Calculated properties

Within MACE-MPA-0+D3(BJ) (machine-learned potential), KInO$_{2}$ (No. 194) is found to have a Hill-averaged shear modulus G$_{H}$ of 46.35 GPa, a Young's modulus (Voigt–Reuss–Hill average) of 117.9 GPa, a single-crystal elastic constant C11 of 172.9 GPa, a single-crystal elastic constant C12 of 66.94 GPa, a single-crystal elastic constant C13 of 39.57 GPa and a single-crystal elastic constant C33 of 145.9 GPa.
ZrFe2OsB2 (Cmmm) was studied in MACE-MPA-0 (machine-learned potential), where its Hill-averaged shear modulus G$_{H}$ equals 133.6 GPa, its Young's modulus (Voigt–Reuss–Hill average) equals 338.6 GPa, its maximum zone-centre phonon frequency ω$_{max}$ of the modelled cell equals 702.6 cm^-1, its ν$_{VRH}$ equals 0.268, its polycrystalline P-wave velocity equals 6.453 km s⁻¹ and its transverse elastic wave velocity in the polycrystal equals 3.635 km s⁻¹.